DFT results

When YRh2PdGa4 [R-3m] is calculated with r2SCAN, the formation energy per atom is -0.70 eV atom⁻¹.
When MnCu4Zn [C2/m] is calculated with r2SCAN, the formation energy per atom is -0.05 eV atom⁻¹.
We ran r2SCAN on monoclinic Rb₃PdF₆ [P2₁/c, no. 14] and found that its formation energy per atom is -2.44 eV atom⁻¹.
We ran r2SCAN+U on tetragonal FeMoSbO₆ [P4₂nm, no. 102] and found that its formation energy per atom is -1.78 eV atom⁻¹.